Calculated properties

crystal  symmetry  case  method  remark  result  observed
STi  I41md, No. 109  (110) surface plane, film thickness 11.3 Å  WC  doubtful: it includes the strain energy of another functional's geometry  γ_surf 1.8 J/m2  -
Br2PtSe2  C2/m, No. 12  nanosheet, 1 layer thick  rVV10  -  electron affinity (EA) 5.3 eV  -
AgInSe2  R-3m, No. 166  silicon incorporated on the silver sublattice (Si_Ag), substitution level 1/7  HSE06 hybrid DFT  doubtful: the cell isn't fully relaxed  electronic density of states near the Fermi level (within about 0.4 eV) 0.117 states/eV per atom  -
AlLaPt4Zn2  R-3m, No. 166  (10-10) surface plane, film thickness 4.9 Å  PET-MAD-S 1.6 (machine-learned potential)  -  γ_surf 1.4 J/m2  -
PtAuCuIn  I-4m2  Mn substituting for Pt, 1 in 8  HSE06 hybrid DFT  -  substitution energy E_sub 1.0 eV  -
Ti4Co7Ge6  Im-3m  In substituting for Ge, 1 in 12  HSE06 hybrid DFT  -  substitution energy E_sub 1.4 eV  -
kotulskite (PdTe)  P63/mmc, No. 194  -  HSE06 hybrid DFT  doubtful: it includes the strain energy of another functional's geometry  E_form -0.5 eV/atom  formation enthalpy -37.7 kJ/mol (kotulskite, 298.15 K)
GdAgSi  P-62m  -  r2SCAN meta-GGA  -  E_form -0.6 eV/atom  -
Al  I4/mmm, No. 139  (110) surface plane, film thickness 22.0 Å  AM05  doubtful: it includes the strain energy of another functional's geometry  γ_surf 1.2 J/m2  Al (fcc, Fm-3m): mean surface energy 1.169 J/m² (polycrystal, ultrasonic measurement)
CNAS (Al3Ca3NbO14Si2)  -  germanium incorporated on the aluminum sublattice (Ge_Al), substitution level 1/6  vdW-DF2  -  M_tot per cell 0.999 Bohr magnetons; largest on-site spin moment 0.296 Bohr magnetons  -
CaIrO4  P21/c, No. 14  (010) surface plane, film thickness 7.7 Å  r2SCAN meta-GGA  -  γ_surf 0.8 J/m2  -
MgPb3Sn2Te6  P-1, No. 2  neutral lead vacancy (V_Pb) (site 2 of 2), supercell size: 36 atoms, reference: pure elements  r2SCAN meta-GGA  -  formation enthalpy 1.4 eV  -
Pd5Sn2  C2/c, No. 15  indium incorporated on the tin sublattice (In_Sn), substitution level 1/8  rev-vdW-DF2  -  electronic density of states near the Fermi level (within about 0.4 eV) 0.393 states/eV per atom  -
GeP3S4Y8  R-3m, No. 166  neutral sulfur vacancy (V_S) (site 1 of 2), supercell size: 32 atoms, reference: pure elements  TM  doubtful: it includes the strain energy of another functional's geometry  formation enthalpy 4.8 eV  -
MgY4Ga3  P4/mmm  Ag substituting for Mg, 1 in 4  DFT-LDA  -  electronic density of states near the Fermi level (within about 0.4 eV) 0.606 states/eV per atom  -
CaNi2  P63/mmc, No. 194  neutral carbon at an interstitial site (C_i), 36-atom supercell  DFT (PBEsol)  doubtful: the average over energy may be far from the value at the Fermi level itself, and can even change the other way  electronic density of states near the Fermi level (within about 0.4 eV) 0.861 states/eV per atom  -
BiIn2Ni4Sn5  P-42m, No. 111  -  BEEF-vdW  doubtful: it includes the strain energy of another functional's geometry  E_form -0.1 eV/atom  -
TaTe6Zr2  C2/m, No. 12  -  MS1  -  theoretical E_gap 0.0 eV  -
chalcopyrite ZnGeP2  I-42d  Ti substituting for Ge, 1 in 8  HSE06 hybrid DFT  -  theoretical maximum bandgap in the neighbourhood of the Fermi energy 1.586 eV; theoretical highest occupied to lowest unoccupied eigenvalue gap 1.586 eV  undoped ZnGeP2 (chalcopyrite, I-42d): band gap 2.2 eV (298 K)
D019 SnTi3  -  magnesium incorporated on the tin sublattice (Mg_Sn), substitution level 1/6  optB88-vdW  -  electronic density of states near the Fermi level (within about 0.4 eV) 1.250 states/eV per atom  -
AlFe2GaNi12  I4/mmm, No. 139  -  r2SCAN meta-GGA  -  magnetic moment per atom 0.8 μ_B/atom  -
F6GaNi  R-3, No. 148  (10-10) surface plane, film thickness 4.2 Å  DFT (PBEsol)  -  electron affinity (EA) 8.6 eV  -
InSc6Zn  P4/mmm, No. 123  mercury incorporated on the zinc sublattice (Hg_Zn), substitution level 1/4  r2SCAN+SOC  -  electronic density of states near the Fermi level (within about 0.4 eV) 1.337 states/eV per atom  -
HfTiBr5I  Cm  -  r2SCAN+D3(BJ)  -  volume 32 Å^3/atom  -
Au4HfSc  C2/m, No. 12  -  DFT (PBEsol)  -  min. optical phonon freq. at Γ (imag. as negative) 74.62 1/cm  -
PtSn3Sr3  P-1, No. 2  neutral nitrogen at an interstitial site (N_i), 28-atom supercell  vdW-DF2  -  electronic density of states near the Fermi level (within about 0.4 eV) 0.460 states/eV per atom  -
Al3As2B2P3  R3m, No. 160  neutral antisite aluminum on the boron sublattice (Al_B) (next to 1 P), 70-atom supercell  r2SCAN meta-GGA  -  theoretical maximum bandgap in the neighbourhood of the Fermi energy 0.862 eV; theoretical highest occupied to lowest unoccupied eigenvalue gap 0.862 eV  -
Y2Hf3TiRh6  I4mm  -  SevenNet-0 (machine-learned potential)  -  highest zone-center phonon frequency of the computed cell 178.1 1/cm; mixing enthalpy with respect to P4/mmm YHf2Rh3 and P4/mmm YTi2Rh3 7.015 meV/atom  -
GePdS2Se  C2/m, No. 12  bromine incorporated on the sulfur sublattice (Br_S) (2-fold site), substitution level 1/12  optB88-vdW  -  theoretical maximum bandgap in the neighbourhood of the Fermi energy 1.002 eV; theoretical highest occupied to lowest unoccupied eigenvalue gap 0.000 eV  -
PtSiTa  Pnma, No. 62  -  HISS+SOC  -  theoretical E_gap 0.0 eV  -
CoCu4NiPt  C2/c, No. 15  -  MACE-MPA-0 (machine-learned potential)  -  shear modulus (VRH average) 58.27 GPa; VRH Young's modulus 155.8 GPa; highest zone-center phonon frequency of the computed cell 237.7 1/cm; mixing enthalpy with respect to Immm CoPt2Cu4 and Immm CoNi2Cu4 -4.528 meV/atom; isotropic Poisson ratio (VRH) 0.337; longitudinal wave speed cL in a polycrystal 4.655 km s⁻¹  -
Ag3Co2CuSn2  R-3m, No. 166  neutral tin vacancy (V_Sn), 32-atom supercell  DFT (PBEsol)  doubtful  M_tot per cell 5.455 Bohr magnetons  -